Crystal; Space group; Case; Theory; Result
VTaCB; P-6m2; -; PBEsol+DMFT; "long-time d-shell moment in the paramagnet (maximum over sites) 0.131 μ_B; largest instantaneous d-shell magnetic moment 1.751 μ_B; ratio of the quasiparticle effective mass to the band mass 1.188"
half-Heusler ZnNiSb; -; -; PBEsol+DMFT; "long-time d-shell moment in the paramagnet (maximum over sites) 0.038 μ_B; largest instantaneous d-shell magnetic moment 0.920 μ_B; ratio of the quasiparticle effective mass to the band mass 1.124"
Li2InRhO4; P2/m; -; PBEsol+DMFT; "long-time d-shell moment in the paramagnet (maximum over sites) 0.056 μ_B; largest instantaneous d-shell magnetic moment 0.992 μ_B"
YTiO; P4/nmm; lattice fixed to that of ScTiO; PBEsol+DMFT; "long-time d-shell moment in the paramagnet (maximum over sites) 0.292 μ_B; largest instantaneous d-shell magnetic moment 1.656 μ_B; ratio of the quasiparticle effective mass to the band mass 1.257"